N on Si's site in diamond cubic Si (Fd-3m) (charge 0, spin 1/2, about C3v symmetry, nucleus: Si with 4 Si at 2.35 to 2.36 Å, 5.83 Å from the atom with the most spin, mean of 3 alike) was studied in PBEsol on HSE06 geometries (remark: the isotropic part lacks core polarization), where its isotropic hyperfine interaction with the ²⁹Si nucleus equals -17.3 MHz and its ²⁹Si anisotropic hyperfine parameter b (with A∥ = a + 2b) equals -1.81 MHz.
Within HSE06, P on Si's site next to interstitial C in 4H-SiC (P63mc) (4H polytype, charge +1, spin 1, on the hexagonal site of Si, about Cs symmetry, nucleus: Si with 4 C at 1.82 to 1.90 Å, 2.56 Å from the atom with the most spin) (remark: the isotropic part lacks core polarization) is found to have an isotropic hyperfine interaction with the ²⁹Si nucleus of -26.1 MHz and a ²⁹Si anisotropic hyperfine parameter b (with A∥ = a + 2b) of -2.72 MHz.
The Hf_Si-V_O associate in α-quartz SiO2 (charge -1, spin 1/2, about C1 symmetry, nucleus: Si with 4 O at 1.58 to 1.63 Å, 3.23 Å from the atom with the most spin) was studied in HSE06 (remark: a lower, rearranged state exists; the isotropic part lacks core polarization), where its isotropic hyperfine interaction with the ²⁹Si nucleus equals -12.3 MHz and its ²⁹Si anisotropic hyperfine parameter b (with A∥ = a + 2b) equals -0.86 MHz.
The P_Si-V_Si associate in zinc blende Si0.5Ge0.5 (#216) (an ordered alloy, charge 0, spin 1/2, about C1 symmetry, nucleus: Si with 4 Ge at 2.40 to 2.41 Å, 2.4 Å from the atom with the most spin) was studied in r2SCAN on HSE06 geometries (remark: the ground state is unsure; the isotropic part lacks core polarization), where its isotropic hyperfine interaction with the ²⁹Si nucleus equals -12.1 MHz and its ²⁹Si anisotropic hyperfine parameter b (with A∥ = a + 2b) equals -4.33 MHz.
Within r2SCAN on HSE06 geometries, P_Si in β-Si3N4 (charge -2, spin 1/2, about C1 symmetry, nucleus: Si with 4 N at 1.72 to 1.75 Å, 2.89 Å from the atom with the most spin, mean of 2 alike) (remark: this charge is never the stable one; the isotropic part lacks core polarization) is found to have an isotropic hyperfine interaction with the ²⁹Si nucleus of -35.3 MHz and a ²⁹Si anisotropic hyperfine parameter b (with A∥ = a + 2b) of -2.06 MHz.